crystal	system	theory	remark	binding energy (positive if bound) relative to 2 separate atoms of interstitial H 5.1 Å into the GaN (Fermi level at mid-gap of GaN) [eV]	binding energy (positive if bound) relative to 2 separate atoms of interstitial H 5.1 Å into the GaN (Fermi level at the CBM of GaN) [eV]
missing nitrogen atom with 2 added hydrogen atoms near the GaN(0001)/Al2O3 interface	N-face GaN(000-1)/Al2O3, interface no. 2, 0.9 Å on the GaN side	HSE06 hybrid DFT	one site in one model; not checked against measurements	2.17	2.57